Calculated properties

Within r2SCAN meta-GGA, RuMoZr (No. 107) (using the ZrTaRu cell parameters) is found to have a DOS near E<sub>F</sub> (about ±0.2 eV) of 1.270 states/eV per atom, a mean magnitude of the group velocity on the Fermi surface of 2.652 10⁵ m/s, a ħω_p (directional average) of 4.214 eV, an in-plane Drude plasma frequency of 4.503 eV, an unscreened plasma frequency along c of 3.567 eV and an orientationally averaged ρλ figure of merit of 10.02 10⁻¹⁶ Ω m². Within r2SCAN meta-GGA, InCo<sub>2</sub>Sc (No. 225) is found to have a DOS near E<sub>F</sub> (about ±0.2 eV) of 0.331 states/eV per atom and a mean magnitude of the group velocity on the Fermi surface of 2.797 10⁵ m/s. BaCuGaSn2 (I4mm) was studied in HISS, where its DOS near E<sub>F</sub> (about ±0.2 eV) equals 0.172 states/eV per atom. Within DFT-LDA, Pd<sub>5</sub>Ge<sub>2</sub>Si<sub>3</sub> (No. 123) is found to have a DOS near E<sub>F</sub> (about ±0.2 eV) of 0.425 states/eV per atom.